Computed values

LiPdGa2 (111) [Fm-3m, No. 225] by r2SCAN => surface energy 0.85 J/m2
CsAlTe2 (110) [I4/mcm, No. 140] by r2SCAN+rVV10 => ionization energy 3.13 eV
LiNbO3 (lithium niobate) [Pnma, No. 62] by HSE06 => computed least direct gap 3.85 eV, computed band gap with spin-orbit coupling 3.85 eV; vs expt.: LiNbO3 (R3c): smallest direct gap 4.0 eV (single crystal, 298 K, direct transition); LiNbO3 (trigonal, R3c): band gap 4.0 eV
BaRu3O9 [P21/m, No. 11] by r2SCAN (remark: with most of the surface rearranged) => elongation of the equilibrium shape 1.09, flatness of the equilibrium shape 1.101, share of the equilibrium shape on its main form of face 28 %, mean surface energy of the equilibrium shape 0.63 J/m², formation energy of a 5 nm particle -1.277 eV per atom
RhCuGa2 [Cmme, No. 67] by r2SCAN => density 9.46 g/cm³, energy above competing phases -17 meV/atom, cohesive energy 4.23 eV/atom, states at Fermi level 0.11 per eV per atom
Co4AlSi3 [R3, No. 146] by r2SCAN => bulk modulus 214 GPa
SrGa2Se4 [Cccm] by r2SCAN => net moment 0.00 μB/atom
LN-type zinc metastannate by derived from HSE06, and from the study of self-trapping (r2SCAN, with the carrier's self-interaction removed), with any spin-orbit correction => computed band gap, with any spin-orbit shift, less the depth of the self-trapped hole's level 2.17 eV